{"compound": "Ge-substituted ZrO2 (monoclinic, P21/c) with a Ge cation fraction of 6.25%", "system": "on a (111) polar-phase template at 0% epitaxial strain, in its own energetically favored orientation, one Zr30Ge2O64 quasirandom configuration", "method": "r2SCAN+rVV10", "remark": "the monoclinic phase is strongly distorted", "crystal density [g/cc]": 5.750, "effective phonon frequency of the polar modes [cm-1]": 274}
{"compound": "wurtzite-structure AlN with 12.5% cation-site occupancy by hafnium and 4.17% charge-compensating metal-site vacancies", "system": "zero stress, one Al40Hf6N48 special quasirandom structure (SQS)", "method": "r2SCAN+rVV10", "crystal density [g/cc]": 4.502, "effective polar phonon frequency normal to the c axis [cm-1]": 643, "effective IR-active phonon frequency for E ∥ c [cm-1]": 480}
{"compound": "defective monoclinic HfO2 (P21/c) containing non-charge-compensated O vacancies, 3.12% of O sites", "system": "coherent with the polar phase's (001) plane at 0% biaxial strain, in its own energetically preferred orientation, Hf32O62 simulation cell", "method": "r2SCAN+rVV10", "crystal density [g/cc]": 10.259, "effective phonon frequency of the polar modes [cm-1]": 351}
{"compound": "wurtzite AlN with Li on 8.33% of the cation sites and Si on 16.7% of the cation sites", "system": "stress-free, one quasi-random Al36Si8Li4N48 cell", "method": "r2SCAN+rVV10", "crystal density [g/cc]": 3.223, "effective polar phonon frequency normal to the c axis [cm-1]": 661, "effective IR-active phonon frequency for E ∥ c [cm-1]": 627}
{"compound": "tetragonal polymorph of Hf0.5Zr0.5O2 (P42/nmc)", "system": "on a (001) polar-phase template at -3% epitaxial strain, in its own energetically favored orientation, one Hf16Zr16O64 quasirandom configuration", "method": "r2SCAN+rVV10", "crystal density [g/cc]": 8.503, "effective phonon frequency of the polar modes [cm-1]": 213}
{"compound": "solid-phase SnBr4", "system": "molecular solid, P21/c, 4 f.u. per primitive cell", "method": "rev-vdW-DF2", "calculated density [g/cc]": 4.021, "lattice parameter along the unique axis [angstrom]": 6.934, "lowest optic mode frequency at the Brillouin-zone centre [cm-1]": 21}
{"compound": "Ru2Si", "space_group": "Pnma", "system": "disorder due to antisite defects, degree of long-range order η = 0.74, 1 for perfect order, 0 for a random alloy", "method": "PBEsol", "crystal density [g/cc]": 9.78, "relative volume difference from the pristine crystal with the same number of sites (uncertain by 0.5 percentage points or more) [%]": 1.3}
{"compound": "wurtzite AlN co-doped with Be (8.33% of cation sites) and Ti (8.33% of cation sites)", "system": "zero stress, one Al40Be4Ti4N48 special quasirandom structure (SQS)", "method": "r2SCAN+rVV10", "crystal density [g/cc]": 3.322, "effective polar phonon frequency normal to the c axis [cm-1]": 647, "effective IR-active phonon frequency for E ∥ c [cm-1]": 564}
{"compound": "wurtzite AlN co-doped with Ca (16.7% of cation sites) and Hf (16.7% of cation sites)", "system": "(0001) film, -2% biaxial strain, one Al32Ca8Hf8N48 SQS", "method": "r2SCAN+rVV10", "crystal density [g/cc]": 4.790, "effective polar phonon frequency normal to the c axis [cm-1]": 577, "effective IR-active phonon frequency for E ∥ c [cm-1]": 503}
{"compound": "solid Ta2Cl10", "system": "molecular crystal, space group C2/m, 3 formula units per primitive cell", "method": "rev-vdW-DF2", "calculated density [g/cc]": 3.752, "lattice parameter along the unique axis [angstrom]": 17.806, "lowest optic mode frequency at the Brillouin-zone centre [cm-1]": 24}
{"compound": "AlRh", "space_group": "Pm-3m", "system": "N atoms randomly occupying interstitial sites, N_defects/N_sites = 6.1/100", "method": "PBEsol", "remark": "a cell changed shape, which a film might not allow; not fully relaxed", "crystal density [g/cc]": 7.96, "relative volume difference from the pristine crystal with the same number of sites (uncertain by 0.5 percentage points or more) [%]": 4.7}
{"compound": "solid-phase Fe2(CO)6(S2)", "system": "molecular solid, P-1, 2 f.u. per primitive cell", "method": "rev-vdW-DF2", "calculated density [g/cc]": 2.141, "lowest optic mode frequency at the Brillouin-zone centre [cm-1]": 28}
{"compound": "tetragonal (P42/nmc) HfO2:Dy with Dy at a cation-site fraction of 6.25% and compensating V_O at an O-site fraction of 1.56%", "system": "zero stress, one Hf30Dy2O63 special quasirandom structure (SQS)", "method": "r2SCAN+rVV10", "crystal density [g/cc]": 10.475, "effective phonon frequency of the polar modes [cm-1]": 167}
{"compound": "polar orthorhombic ZrO2 (space group Pca2_1) with 9.38% of the cations replaced by Al and 9.38% by V", "system": "zero stress, one Zr26Al3V3O64 special quasirandom structure (SQS)", "method": "r2SCAN+rVV10", "remark": "the polar phase is strongly distorted", "crystal density [g/cc]": 5.648, "effective phonon frequency of the polar modes [cm-1]": 239}
{"compound": "solid Ru(C14H24OSi2)(CO)3 (C14H24OSi2 has SMILES C[Si](C)(C)C1=C2CCCC2=C([Si](C)(C)C)C1=O)", "system": "molecular solid, space group P212121, 4 formula units in the primitive cell", "method": "rev-vdW-DF2", "calculated density [g/cc]": 1.470, "lattice constant along the shortest cell axis [angstrom]": 7.653, "length of the second-longest crystallographic axis [angstrom]": 13.872, "largest of the lattice parameters a, b and c [angstrom]": 19.139}
{"compound": "Sc-P co-doped m-Hf0.5Zr0.5O2 (P21/c), 3.12 cat% Sc and 3.12 cat% P", "system": "zero stress, one Hf15Zr15ScPO64 special quasirandom structure (SQS)", "method": "r2SCAN+rVV10", "crystal density [g/cc]": 7.680, "effective phonon frequency of the polar modes [cm-1]": 345}
{"compound": "tetragonal (P42/nmc) Hf0.5Zr0.5O2:Ba with Ba at a cation-site fraction of 3.12% and compensating V_O at an O-site fraction of 1.56%", "system": "on a (001) polar-phase template at -2% epitaxial strain, in its own energetically favored orientation, one Zr16Hf15BaO63 quasirandom configuration", "method": "r2SCAN+rVV10", "remark": "the tetragonal cell is distorted, and is tetragonal only on average", "crystal density [g/cc]": 8.265, "effective phonon frequency of the polar modes [cm-1]": 259}
{"compound": "Ba-Nb co-doped m-HfO2 (P21/c), 3.12 cat% Ba and 6.25 cat% Nb", "system": "zero stress, one Hf29Nb2BaO64 special quasirandom structure (SQS)", "method": "r2SCAN+rVV10", "crystal density [g/cc]": 9.810, "effective phonon frequency of the polar modes [cm-1]": 332}
{"compound": "polar Pca2₁ Hf0.5Zr0.5O2 containing Sr on 3.12% of cation sites together with compensating O-site vacancies on 1.56% of O sites", "system": "(111) film, +1% biaxial strain, one Zr16Hf15SrO63 SQS", "method": "r2SCAN+rVV10", "crystal density [g/cc]": 7.951, "effective phonon frequency of the polar modes [cm-1]": 293}
{"compound": "wurtzite GaN with In on 8.33% of the cation sites", "system": "(0001) film at +3% biaxial strain, one quasi-random Ga44In4N48 cell", "method": "r2SCAN+rVV10", "crystal density [g/cc]": 5.987, "effective polar phonon frequency normal to the c axis [cm-1]": 501, "effective IR-active phonon frequency for E ∥ c [cm-1]": 498}
{"compound": "amorphous Ru70Ta30", "method": "r2SCAN", "remark": "not checked against measurements; a learned potential made the glass", "density [g/cm³]": 13.65, "rough bulk modulus [GPa]": 280}
{"compound": "a-Ta30Si45N25", "system": "rapidly cooled from the liquid state", "method": "PBEsol", "remark": "a learned potential made the glass", "volumetric mass density [g/cc]": 8.36}
{"compound": "amorphous Ti37Al27C36", "system": "without spin", "method": "r2SCAN", "remark": "not checked against measurements; a learned potential made the glass", "volumetric mass density [g/cc]": 3.90, "density of states at the Fermi level [states/(eV atom)]": 0.38}
{"compound": "tetragonal (P42/nmc) Hf0.75Zr0.25O2 with uncompensated O vacancies on 1.56% of the O sites", "system": "zero stress, one Hf24Zr8O63 special quasirandom structure (SQS)", "method": "r2SCAN+rVV10", "crystal density [g/cc]": 9.456, "effective phonon frequency of the polar modes [cm-1]": 162}